Ge₅Si (P3m1, trigonal), +1.6% uniaxial strain along [0001], other dimensions held; r2SCAN-L; strain energy 0.023 meV/atom; applied uniaxial stress (σ > 0 for tension) 2.058 GPa
HgMg₃S₄ (Cmmm, orthorhombic), +1.8% shear strain between [100] and [010]; vdW-DF3-opt1; strain energy 0.787 meV/atom; stress in shear 0.759 GPa
Br₆KNaTe (P312, trigonal), +1% uniaxial strain along [11-20], other dimensions held; LDA; strain energy 0.114 meV/atom; applied uniaxial stress (σ > 0 for tension) 0.222 GPa
GaAl4N2P3 (I-4m2), -3.6% biaxial strain in the (001) plane; PET-OMat-S (machine-learned potential); strain energy 20.48 meV/atom; average in-plane stress (tensile positive) -6.069 GPa
AuInTi (F4̄3m, cubic), +3% biaxial strain in the (001) plane; LDA; strain energy 16.21 meV/atom; average in-plane stress (tensile positive) 4.644 GPa
MgTe (magnesium telluride) (R3m, rhombohedral), -0.5% biaxial strain in the (0001) plane; PBEsol+D3(BJ); strain energy 0.311 meV/atom; average in-plane stress (tensile positive) -0.304 GPa
zinc-blende GaAs (F-43m), +4.5% uniaxial strain along [001]; PET-OMat-S (machine-learned potential); strain energy 11.36 meV/atom; applied uniaxial stress (σ > 0 for tension) 3.447 GPa
Cd2Si2PSbAs2 (C2), +2% uniaxial strain along [010]; PBEsol; strain energy 1.855 meV/atom; applied uniaxial stress (σ > 0 for tension) 1.246 GPa
MgGeP₂ (magnesium germanium phosphide) (I4̄2d, tetragonal), -2% biaxial strain in the (100) plane; LDA; strain energy 5.520 meV/atom; average in-plane stress (tensile positive) -2.073 GPa
inverse perovskite OPbSr₃, +1% biaxial strain in the (110) plane; PET-OMAD-S (machine-learned potential); strain energy 1.728 meV/atom; average in-plane stress (tensile positive) 1.020 GPa
CaWO4 (I41/a), +2% uniaxial strain along [001]; AM05; strain energy 1.364 meV/atom; applied uniaxial stress (σ > 0 for tension) 1.879 GPa
Ga4Te3Se (Pm), +1.5% shear strain between [100] and [010]; rVV10; strain energy 0.539 meV/atom; stress in shear 0.381 GPa
hawleyite (cadmium sulfide), +1% uniaxial strain along [001]; vdW-DF-cx; strain energy 0.171 meV/atom; applied uniaxial stress (σ > 0 for tension) 0.217 GPa
MgO2 (Pa-3), +3% uniaxial strain along [001], other dimensions held; MACE-MPA-0 (machine-learned potential); strain energy 5.126 meV/atom; applied uniaxial stress (σ > 0 for tension) 5.428 GPa
CoFeNi₂ (P4/mmm, tetragonal), +1% biaxial strain in the (001) plane; MACE-MPA-0 (machine-learned potential); strain energy 2.015 meV/atom; average in-plane stress (tensile positive) 2.794 GPa
L21 AlCo₂Mn, +1.6% biaxial strain in the (001) plane, other dimensions held; MACE-MPA-0 (machine-learned potential); strain energy 7.109 meV/atom; average in-plane stress (tensile positive) 5.832 GPa
CoNb₄PdTi₆ (I4/mmm, tetragonal), +0.5% biaxial strain in the (110) plane; MACE-MPA-0 (machine-learned potential); strain energy 0.169 meV/atom; average in-plane stress (tensile positive) 0.321 GPa
zincblende magnesium selenide, +3% biaxial strain in the (110) plane, other dimensions held; PBEsol; strain energy 14.86 meV/atom; average in-plane stress (tensile positive) 2.905 GPa
AlCuInLiTe₄ (I4̄, tetragonal), +2% uniaxial strain along [110]; PET-MAD-S 1.6 (machine-learned potential); strain energy 1.622 meV/atom; applied uniaxial stress (σ > 0 for tension) 0.876 GPa
Cd₂Pb₂S₃Te (Pm, monoclinic), +3% uniaxial strain along [010]; PBEsol; strain energy 2.747 meV/atom; applied uniaxial stress (σ > 0 for tension) 0.993 GPa
AsB₄N₂P (P3m1, trigonal), +1.5% shear strain between [11-20] and [0001]; HSE03; strain energy 1.017 meV/atom; stress in shear 2.378 GPa
Pb₃Se₄Sn (R3̄m, rhombohedral), -2% biaxial strain in the (0001) plane; GFN1-xTB (tight binding); strain energy 5.405 meV/atom; average in-plane stress (tensile positive) -1.697 GPa
Ca₂V₂O₇ (calcium pyrovanadate) (P1̄, triclinic), +2% biaxial strain in the (001) plane; r2SCAN; strain energy 5.537 meV/atom; average in-plane stress (tensile positive) 3.282 GPa
AlAsSZn (R3m, rhombohedral), -1.2% biaxial strain in the (0001) plane; WC; strain energy 2.839 meV/atom; average in-plane stress (tensile positive) -1.845 GPa
CoIn₂NiSb₂ (R3m, rhombohedral), +0.5% biaxial strain in the (10-10) plane; PET-OMat-S (machine-learned potential); strain energy 0.412 meV/atom; average in-plane stress (tensile positive) 0.661 GPa
IrN₂ (iridium pernitride) (P2₁/c, monoclinic), +1.5% uniaxial strain along [100], other dimensions held; PET-OMat-S (machine-learned potential); strain energy 4.639 meV/atom; applied uniaxial stress (σ > 0 for tension) 10.35 GPa
ceria (CeO₂), +4.5% shear strain between [001] and [110]; PET-OMat-S (machine-learned potential); strain energy 4.253 meV/atom; stress in shear 2.197 GPa
AlBP₂ (P4̄m2, tetragonal), +0.5% biaxial strain in the (001) plane; PBEsol; strain energy 0.484 meV/atom; average in-plane stress (tensile positive) 1.029 GPa
BiNi₆V (P4/mmm, tetragonal), -1% biaxial strain in the (001) plane; N12; strain energy 1.681 meV/atom; average in-plane stress (tensile positive) -2.343 GPa
CsBi2F7 (Cmmm), +0.75% uniaxial strain along [001]; optB88-vdW; strain energy 0.443 meV/atom; applied uniaxial stress (σ > 0 for tension) 0.935 GPa
Br₆CaIn₂Pb (R3, rhombohedral), -3% uniaxial strain along [0001]; r2SCAN; strain energy 0.955 meV/atom; applied uniaxial stress (σ > 0 for tension) -0.278 GPa
SnGe5Si2 (Cmm2), +4.5% biaxial strain in the (001) plane, other dimensions held; HISS+SOC; strain energy 49.63 meV/atom; average in-plane stress (tensile positive) 6.926 GPa